First-principles data

At the HSE03 level, a sheet of ZrSnSSe3 (+3.6% uniaxial strain along a shortest lattice vector, other dimensions held) shows an electron affinity of 6.38 eV.
At the DFT-LDA level, TaReSe4 [P-6m2] (remark: doubtful: it includes the strain energy of another functional's geometry) shows a formation energy of -0.47 eV/atom.
According to DFT (r2SCAN), monoclinic Sc5GaN6 [C2/m] has a formation energy of -1.83 eV/atom.
According to DFT (PBEsol), a sheet of GeC (+0.8% uniaxial strain along a shortest lattice vector) has an energy relative to the unstrained cell of 1.136 meV/atom and a uniaxial stress, positive in tension of 1.140 N/m.
According to DFT (PBEsol), CoRuGeSi [P4mm] (-1% biaxial strain in the (110) plane) has a strain normal to the (110) plane of 0.636 %.
According to PBE+D3, cubic AlCu [Pm-3m] has a density of states within about 0.2 eV of the Fermi level of 0.318 states/eV per atom and a mean Fermi velocity of 9.126 10⁵ m/s.
According to rVV10, trigonal yttrium monobromide [P-3m1] (lattice parameters set to YI values) has a computed band gap of 0.00 eV.
Experiment gives TiFe (CsCl type, Pm-3m) at ambient pressure a = 2.978 Å (about 50 at% Fe). Experiment gives TiFe (CsCl type, Pm-3m) at ambient pressure a density of 6.5 g/cm³. According to DFT (PBE), B2 TiFe (under an applied pressure of 4 GPa) has a lattice constant a of 2.934 Å, a density of 6.817 g/cm³, a mean distance to the nearest neighbour of 2.541 Å, a shortest distance from Ti to its first shell of neighbours of 2.541 Å, a longest distance from Ti to its first shell of neighbours of 2.541 Å and a change in volume of -1.995 %.
According to optB86b-vdW, In2Al3P2As3 [R3m] (remark: doubtful: it includes the strain energy of another functional's geometry) has a formation energy of -0.37 eV/atom.
According to DFT (r2SCAN), B2 ScRu [Pm-3m] has a density of states within about 0.2 eV of the Fermi level of 0.856 states/eV per atom and a mean Fermi velocity of 5.498 10⁵ m/s.
According to DFT (PBE), cubic CaMoO3 has a bulk modulus of 187 GPa.
At the PET-MAD-S 1.6 (machine-learned potential) level, trigonal InAlPAs [P3m1] (uniaxially strained by +1.5% along [11-20]) shows an energy relative to the unstrained cell of 1.581 meV/atom and a uniaxial stress, positive in tension of 1.351 GPa.
According to DFT (PBEsol), trigonal Mo3WS5Se3 [P3m1] ((0001) biaxial strain, ε = +0.8%) has a computed band gap of 0.52 eV.
According to HSE06@PBE, a 2D sheet of In2SeS (ε_biax = +1.5% in plane) has a computed band gap of 2.28 eV.
At the HSE06@PBE level, rhombohedral MgZnSiGeO6 [R3] (uniaxially strained by +1% along [0001]) shows a computed smallest direct gap of 5.204 eV.
At the DFT (PBE) level, rhombohedral TaNb2VN4 [R3m] (under an applied pressure of 3 GPa) shows a volume of 10.2 Å³/atom.
According to DFT (PBEsol), tetragonal MgTaNbO6 [P42nm] ((001) biaxial strain, ε = +2.25%) has a volume of 11.7 Å³/atom.
According to PBE0, monoclinic YSc2N3 [C2/m] ((001) biaxial strain, ε = +1%) has a computed smallest direct gap of 2.407 eV.
At the rev-vdW-DF2 level, monoclinic AlGaN2 [C2/m] shows a computed smallest direct gap of 2.068 eV.
At the MACE-MPA-0 (machine-learned potential) level, orthorhombic Na3In3P2 [Pmmm] shows a formation energy of 0.06 eV/atom.
At the PET-MAD-S 1.6 (machine-learned potential) level, monoclinic TaNb2AsO10 [Pm] shows a volume of 13.3 Å³/atom.
At the SevenNet-l3i5+D3(BJ) (machine-learned potential) level, monoclinic Ga8Se5S3 [Cm] ((100) biaxial strain, ε = -1.2%) shows an energy relative to the unstrained cell of 2.711 meV/atom and a mean in-plane stress, positive in tension of -1.591 GPa.
At the TPSS level, tetragonal Sr2BiTaO6 [P4/mmm] shows a density of states within about 0.2 eV of the Fermi level of 0.108 states/eV per atom.
According to SevenNet-l3i5 (machine-learned potential), tetragonal HgBe4Te5 [I-4m2] has a bulk modulus of 44 GPa.
At the GFN1-xTB (tight binding) level, CsCl-type lead selenide shows an energy relative to the rocksalt structure of 227.9 meV/atom.
According to DFT (PBE), rhombohedral NiPt [R-3m] has a volume of 13.6 Å³/atom.
According to DFT-LDA, InGaSeTe [R3m] (+3% biaxial strain in the (0001) plane, other dimensions held) has an energy relative to the unstrained cell of 14.69 meV/atom and a mean in-plane stress, positive in tension of 2.609 GPa.
At the PBE+D3(BJ) level, zinc telluride shows an energy relative to the wurtzite structure of -7.25 meV/atom.
At the DFT (PBE) level, hexagonal yttrium monotelluride [P-6m2] ((0001) plane strained biaxially by +2.25%, remaining dimensions unchanged) shows a density of states within about 0.2 eV of the Fermi level of 1.400 states/eV per atom, a mean Fermi velocity of 2.598 10⁵ m/s, an energy relative to the unstrained cell of 10.46 meV/atom and a mean in-plane stress, positive in tension of 2.568 GPa.
At the DFT-LDA level, tetragonal CdCo3O4 [P-4m2] (remark: not the ground state; doubtful: it includes the strain energy of another functional's geometry) shows a formation energy of -0.86 eV/atom.
At the DFT (PBE) level, rhombohedral Li2HfWO6 [R3] (uniaxially strained by +1.2% along [0001]) shows a hole mass (harmonic mean over directions) of 2.140 m_e, an energy relative to the unstrained cell of 0.906 meV/atom and a uniaxial stress, positive in tension of 2.437 GPa.
At the DFT (PBEsol) level, rhombohedral Cd5Sn [R32] ((0001) biaxial strain, ε = +1%) shows a lattice constant a of 5.346 Å, a lattice constant c of 16.11 Å, a density of 8.505 g/cm³, a mean distance to the nearest neighbour of 3.062 Å, a shortest distance from Sn to its first shell of neighbours of 3.087 Å and a longest distance from Sn to its first shell of neighbours of 3.230 Å.